formula & symmetry & case & method & mean Re–neighbor distance (6 nearest neighbors) [Å] & mean V–neighbor distance (6 nearest neighbors) [Å] \\
\hline
monoclinic intermetallic WV$_2$Re$_2$Al & Pm & SL with (m, n) = (2, 2) & r2SCAN & 2.526 & 2.482 \\